Computed values

trigonal Ba3MnNb2O9 in P-3m1, (0001) face, outermost layer a half layer of Mn, subsurface Ba, from the bulk band edges by r²SCAN+U → ionization energy 3.1 eV
monoclinic Sc2Zr2O7 in C2/m, (111) face, outermost layer O, subsurface O and Sc, from the bulk band edges by r2SCAN → ionization energy 6.7 eV